Computed values

r2SCAN+SOC gives holes in C6H5NO7PbS in No. 2 a S at carrier concentration 1e+18 cm⁻³ and T = 900 K of 722 uV/K, a S at carrier concentration 1e+19 cm⁻³ and T = 900 K of 524 uV/K, a S at carrier concentration 1e+20 cm⁻³ and T = 900 K of 325 uV/K and a S at carrier concentration 1e+21 cm⁻³ and T = 900 K of 122 uV/K.

HSE06+SOC gives holes in TiSe5 in No. 63 a S at carrier concentration 1e+18 cm⁻³ and T = 900 K of -33 uV/K, a S at carrier concentration 1e+19 cm⁻³ and T = 900 K of 6 uV/K and a S at carrier concentration 1e+20 cm⁻³ and T = 900 K of 95 uV/K.